Calculated properties

r2SCAN+rVV10 predicts that the band of the bend of SiH bonded to three Si (mixed with the bend of SiH bonded to Ge and two Si; 4 modes per cell) at the reacting site after the step Cl* + H* → HCl(g) (at two bonded surface atoms (Si-Cl and Ge-H)) on H/Si(110) (H-capped everywhere but the reacting site) (1.3 nm² per periodic cell) (remark: not checked against measurements; this method's intensities are noisy on Si and Ge, and weak ones by twofold or more; the product may have lower forms) has an IR band intensity per simulation cell (electric field along the surface normal) of 2.1 km/mol. r2SCAN+rVV10 predicts that the band of the umbrella of CH3 bonded to N (2 modes per cell) at the reacting site after the step O-H* + SiMe3(NMe2) → O-SiMe2(NMe2)* + CH4 on a-SiO2 terminated by OH at an areal density of 4.1 nm⁻² (1.5 nm² per periodic cell) (remark: not checked against measurements; one small patch, and a learned potential made the glass; noisy force constants; the product may have lower forms) has an IR band intensity per simulation cell (electric field along the surface normal) of 1.0 km/mol. DFT (PBEsol) predicts that the band of the Al-O stretch of OH bonded to two Al (mixed with the bend of OH bonded to two Al; motion of the slab's own bonds; 5 modes per cell) at the reacting site before the step O-H* + O-HfCl3* → (O)2HfCl2* + HCl (earlier: HfCl4 binds at O-H and loses Cl as HCl) on hydroxylated α-Al2O3(0001) surface with 15.3 bridging OH groups per nm² (1.4 nm² per periodic cell) (remark: not checked against measurements; less sure, as it couples to atoms that were held) has an IR band intensity per simulation cell (electric field along the surface normal) of 18 km/mol. DFT (PBEsol) predicts that the band of the N-H stretch of hydrogen-bonded NH2 bonded to Si (one mode per cell) at the reacting site after the step N-H* + Hf(NMe2)4 → N-Hf(NMe2)3* + HNMe2 on β-Si3N4(0001) covered with NH2 (6.0 nm⁻²) and NH (6.0 nm⁻²) (1.5 nm² per periodic cell) (remark: not checked against measurements; the product may have lower forms; rough, from few k-points) has an IR intensity per cell summed over both in-plane directions of 110 km/mol.